According to HSE06, a substitutional Ge impurity at the Al site next to a substitutional Ge impurity at the Al site in sapphire (aluminum oxide) (charge +1, spin 1/2, about C3 symmetry, nucleus: Al with 6 O at 1.83 to 2.01 Å, 3.7 Å from the atom with the most spin, mean of 3 alike) (remark: this charge is never the stable one; the isotropic part lacks core polarization) has an isotropic hyperfine parameter a for ²⁷Al of 5.64 MHz and a ²⁷Al anisotropic hyperfine constant b (A∥ = a + 2b) of 0.62 MHz.
According to PBEsol on HSE06 geometries, a substitutional C impurity at the N site next to a substitutional C impurity at the N site in aluminum nitride (AlN) (charge -1, spin 1/2, about Cs symmetry, nucleus: Al with 3 N at 1.89 to 1.92 Å and 1 C at 1.92 Å, 1.92 Å from the atom with the most spin, mean of 2 alike) (remark: the isotropic part lacks core polarization) has an isotropic hyperfine parameter a for ²⁷Al of 10.1 MHz and a ²⁷Al anisotropic hyperfine constant b (A∥ = a + 2b) of 4.35 MHz.